Q: What does r2SCAN+rVV10 give for Ca2HO2Zr (No. 129)?
A: The crystallographic density D_x is 4.17 g/cc, the energy relative to competing phases is 160 meV atom⁻¹, the atomization energy per atom is 5.27 eV per atom and the density of states at the Fermi level is 0.04 per eV per atom.

Task: estimate the r²SCAN result for Cs2Cu9Se5Te2 (No. 107).
Answer: crystallographic density D_x 6.42 g/cc, energy relative to competing phases 15 meV atom⁻¹, atomization energy per atom 3.39 eV per atom and density of states at the Fermi level 0.36 per eV per atom